Calculated properties

At the PBEsol level, La2ScZn [P4mm] shows an incompressibility of 39 GPa.
At the HSE06 level, cubic Pt6AuMn [Fm-3m, #225] (remark: not the ground state) shows a lowest zone-centre optic mode frequency (negative when imaginary) of 85.64 cm-1.
According to MACE-MPA-0 (machine-learned potential), rhombohedral Pb4Cd2SnTe7 [R3m, #160] has a lowest zone-centre optic mode frequency (negative when imaginary) of 17.05 cm-1.
At the LDA level, rhombohedral In6NP4As [R3, #146] shows a volume per atom of 23.3 Å³ per atom.
According to PET-OMAD-S (machine-learned potential), tetragonal AgAl2AsSe2 [I-4m2, #119] (remark: without LO-TO splitting) has a highest Γ-point phonon frequency of 387 cm-1.
According to r2SCAN+D3(BJ), trigonal In2Ga2S3Te [P3m1, #156] has a directionally averaged hole effective mass (harmonic mean) of 0.286 m₀.
According to PBEsol+D3(BJ), Ga6N2P3As [P3m1] (+3% biaxial strain in the (0001) plane) has a volume per atom of 18.2 Å³ per atom.
According to PBEsol, monoclinic potassium germyl [P21/m, #11] has a directionally averaged hole effective mass (harmonic mean) of 1.433 m₀, a G_Hill of 8.33 GPa, an E_VRH of 20.71 GPa, a Poisson's ratio (Voigt–Reuss–Hill average) of 0.243, a polycrystalline P-wave velocity of 3.205 km/s and a S-wave velocity of the polycrystalline material of 1.868 km/s.
At the AM05 level, rhombohedral Sc2SnSe [R-3m, #166] shows a volume per atom of 21.7 Å³ per atom.
At the PET-MAD-S 1.6 (machine-learned potential) level, Ag2Cu [P4/nmm] (remark: without LO-TO splitting) shows a highest Γ-point phonon frequency of 206 cm-1.
At the HSE06 level, monoclinic bismuth dioxide [C2/c, #15] (-0.8% uniaxial strain along [100]) (remark: doubtful: this method may have relaxed the cell to another structure than the given one) shows a calculated minimum direct energy gap of 2.694 eV. Experimentally, unstrained BiO2 (monoclinic, C2/c) has an optical gap of 2.0 eV (powder, UV-Vis diffuse reflectance).
At the r2SCAN+D3(BJ)-ATM level, tetragonal BeHg3S4 [I-42m, #121] (-1% biaxial strain in the (001) plane) shows a ΔE vs. the undeformed cell of 0.923 meV per atom and an average in-plane stress (tensile positive) of -0.672 GPa.